Co2NBr (P3m1, No. 156) / PET-OMat-S (machine-learned potential) / B_0: 49 GPa
Mo4N3 (I4/mmm, No. 139), 4 GPa / DFT-PBEsol / DOS within ~0.2 eV of E_F: 0.874 states/eV per atom
FeNiCdPb (P4mm) / DFT-PBEsol / D_calc: 11.04 g/cm³ / mean nearest-neighbor separation: 2.729 angstrom / length of lattice vector a: 3.173 angstrom / c-axis lattice parameter: 6.485 angstrom / average distance from the Cd site to its 8 nearest neighbors: 2.726 angstrom
Fe2Co3Ni3 (Pmmm), +1.5% biaxial strain in the (001) plane / SevenNet-0 (machine-learned potential) / average volume per atom: 11 Å³ per atom
AlB2-type niobium diboride / DFT (r2SCAN) / DOS within ~0.2 eV of E_F: 0.325 states/eV per atom / Fermi-surface average of v_F: 8.587 10⁵ m/s
Li2HOI (Pnma, No. 62), [100]–[010] shear strain: +3.6% / DFT-PBE / minimum optical phonon frequency ω_min at the Γ point (imaginary modes negative): 30.38 cm⁻¹ / mean clamped-ion dielectric constant: 2.767 / directionally averaged long-wavelength refractive index: 1.663
MnFe2Pt3Ni6 (Pmm2) / DFT-PBEsol / DOS within ~0.4 eV of E_F: 0.829 states/eV per atom / electron spin polarization in an energy window around E_F: -34.05 % / largest on-site spin moment: 3.437 Bohr magnetons
WNbS2Te2 (P3m1, No. 156), uniaxial [11-20] strain of -2% / rev-vdW-DF2 / average volume per atom: 23 Å³ per atom